Computed values

## As2 La1 Rh1 Ru1 (space group I-4m2)
PET-MAD-S 1.6 (machine-learned potential) results
incompressibility: 90 GPa